Within r²SCAN+rVV10 shifted to the HSE06 gap, Rb2Li2PaSe4 (space group C2/m) is found to have a calculated absorption threshold measured from the band-gap energy of 0.40 eV, a direct-transition absorption onset at α = 10 × 10⁴ cm⁻¹ of 4.47 eV, an α_direct at λ = 589 nm of 0.00 per μm and a theoretical maximum power conversion efficiency of a 0.5 μm thick solar cell from direct absorption of 5.6 %.
wolframite-type MnMoO₄ was studied in r²SCAN+U shifted to the HSE06 gap, where its calculated absorption threshold measured from the band-gap energy equals 0.16 eV, its direct-transition absorption onset at α = 10 × 10⁴ cm⁻¹ equals 2.84 eV, its α_direct at λ = 589 nm equals 0.00 per μm and its theoretical maximum power conversion efficiency of a 0.5 μm thick solar cell from direct absorption equals 8.4 %.
Within r²SCAN+U shifted to the HSE06 gap, trigonal Al₂Ba₃MoO₈ (space group P3̄m1) is found to have a calculated absorption threshold measured from the band-gap energy of 0.26 eV, a direct-transition absorption onset at α = 10 × 10⁴ cm⁻¹ of 4.60 eV, an α_direct at λ = 589 nm of 1.7 per μm and a theoretical maximum power conversion efficiency of a 0.5 μm thick solar cell from direct absorption of 13.5 %.
Within r²SCAN shifted to the HSE06 gap, tetragonal Hf₂InPd₂Sb (space group I4̄2d) is found to have a calculated absorption threshold measured from the band-gap energy of 0.39 eV, a direct-transition absorption onset at α = 10 × 10⁴ cm⁻¹ of 1.51 eV, an α_direct at λ = 589 nm of 41 per μm and a theoretical maximum power conversion efficiency of a 0.5 μm thick solar cell from direct absorption of 12.8 %.
monoclinic Ca₂LiNpSe₄ (space group P2/m) was studied in r²SCAN+rVV10 shifted to the HSE06 gap, where its calculated absorption threshold measured from the band-gap energy equals 0.00 eV, its direct-transition absorption onset at α = 10 × 10⁴ cm⁻¹ equals 2.62 eV, its α_direct at λ = 589 nm equals 4.7 per μm and its theoretical maximum power conversion efficiency of a 0.5 μm thick solar cell from direct absorption equals 32.9 %.
BaYAuTe2S (space group Cmcm) was studied in r²SCAN+rVV10 shifted to the HSE06 gap, where its calculated absorption threshold measured from the band-gap energy equals 0.73 eV, its direct-transition absorption onset at α = 10 × 10⁴ cm⁻¹ equals 2.67 eV, its α_direct at λ = 589 nm equals 1.7 per μm and its theoretical maximum power conversion efficiency of a 0.5 μm thick solar cell from direct absorption equals 13.9 %.
Within r²SCAN shifted to the HSE06 gap, NaLiNpS3 (space group P21/m) is found to have a calculated absorption threshold measured from the band-gap energy of 0.12 eV, a direct-transition absorption onset at α = 10 × 10⁴ cm⁻¹ of 2.75 eV, an α_direct at λ = 589 nm of 0.00 per μm and a theoretical maximum power conversion efficiency of a 0.5 μm thick solar cell from direct absorption of 11.0 %.
Within r²SCAN shifted to the HSE06 gap, monoclinic HgNp₃O₁₂Tl₂ (space group C2/m) is found to have a calculated absorption threshold measured from the band-gap energy of 0.62 eV, a direct-transition absorption onset at α = 10 × 10⁴ cm⁻¹ of 3.74 eV, an α_direct at λ = 589 nm of 0.00 per μm and a theoretical maximum power conversion efficiency of a 0.5 μm thick solar cell from direct absorption of 2.3 %.
monoclinic AgAuS (space group P2₁/m) was studied in r²SCAN+rVV10 shifted to the HSE06 gap, where its calculated absorption threshold measured from the band-gap energy equals 0.02 eV, its direct-transition absorption onset at α = 10 × 10⁴ cm⁻¹ equals 2.18 eV, its α_direct at λ = 589 nm equals 7.7 per μm and its theoretical maximum power conversion efficiency of a 0.5 μm thick solar cell from direct absorption equals 25.3 %.
Within r²SCAN shifted to the HSE06 gap, monoclinic CrLi₄S₈Ti₃ (space group Cm) is found to have a calculated absorption threshold measured from the band-gap energy of 0.37 eV, a direct-transition absorption onset at α = 10 × 10⁴ cm⁻¹ of 1.81 eV, an α_direct at λ = 589 nm of 17 per μm and a theoretical maximum power conversion efficiency of a 0.5 μm thick solar cell from direct absorption of 22.1 %.
Within r²SCAN+rVV10 shifted to the HSE06 gap, tetragonal BaOSrTe (space group P4/nmm) is found to have a calculated absorption threshold measured from the band-gap energy of 0.20 eV, a direct-transition absorption onset at α = 10 × 10⁴ cm⁻¹ of 3.44 eV, an α_direct at λ = 589 nm of 0.00 per μm and a theoretical maximum power conversion efficiency of a 0.5 μm thick solar cell from direct absorption of 8.9 %.
triclinic NpO₆Pu (space group P1̄) was studied in r²SCAN+rVV10 shifted to the HSE06 gap, where its calculated absorption threshold measured from the band-gap energy equals 0.13 eV, its direct-transition absorption onset at α = 10 × 10⁴ cm⁻¹ equals 2.54 eV, its α_direct at λ = 589 nm equals 0.00 per μm and its theoretical maximum power conversion efficiency of a 0.5 μm thick solar cell from direct absorption equals 8.2 %.